Calculated properties

Task: estimate the r²SCAN+rVV10 on rescaled rev-vdW-DF2 geometries result for inward diffusion of N at the Al/Rh-terminated RhAl(110) surface (1.3 N atoms/nm², from its most stable site on the surface to that up to 2.15 Å deep) (remark: not checked against measurements).
Answer: ZPE-uncorrected overall barrier 2.06 eV

Task: estimate the rev-vdW-DF2 result for Sb in place of one Al atom 2.9 Å below the Al-terminated NiAl(100) surface (remark: this method missed its lab check on pure metals).
Answer: solute segregation energy (zero at the corresponding site 5.7 Å deep, negative where this site is more stable) -0.07 eV